compound; space group; system; method; remark; result; lab value
(001) MnP-type PtGe surface; Pnma, #62; 6.1 Å film; PBEsol; -; specific surface energy 1.30 J m⁻²; -
NaGa4; -; slab cut parallel to the (100) plane, about 8 Å thick, with Al for the outermost Ga; r²SCAN; doubtful; average DOS within approximately ±0.2 eV of the Fermi level 0.351 states/eV per atom; -
(110) W surface; -; 4.5 Å film; PBE; doubtful: it includes the strain energy of another functional's geometry; specific surface energy 3.18 J m⁻²; W (Im-3m): mean surface energy 2.9 J/m²
α-WSi2; -; As incorporated on the Si sublattice, 1 in 18; LDA; -; substitution energy E_sub 1.26 eV; -
HfTaTe4; P2/m, #10; -; r²SCAN+rVV10; -; enthalpy of formation -0.66 eV/atom; -
Fe3Sn; Fm-3m, #225; -; PBEsol; -; enthalpy of formation 0.04 eV/atom; -
(0001) Y2O3 surface; R-3c, #167; 14.9 Å film; PBEsol; -; specific surface energy 1.52 J m⁻²; Y2O3 (cubic, Ia-3): mean surface energy 1.66 J/m² (surface enthalpy)
ordered ZnSe0.5Te0.5; P-4m2, #115; neutral Se-on-Te antisite defect, 32-atom cell; HSE06@PBE; -; "calculated widest band gap in the vicinity of the Fermi level 1.855 eV; calculated highest occupied to lowest unoccupied eigenvalue gap 1.855 eV"; undoped ZnSe0.5Te0.5 (alloy, F-43m): band gap 2.12 eV
InGa2As3; P3m1, #156; -; PBEsol; -; volume per atom 24.7 Å³/atom; -
CaAl2C2; P2/m, #10; -; RPBE; doubtful: it includes the strain energy of another functional's geometry; enthalpy of formation 0.16 eV/atom; -
cubic SrF2; Fm-3m; O substituting for F, 1 in 16; r²SCAN; doubtful; largest local spin magnetic moment μ_spin 0.737 μ_B; -
Al4SbPAs2; Pm, #6; -; PBEsol; -; K_0 70 GPa; -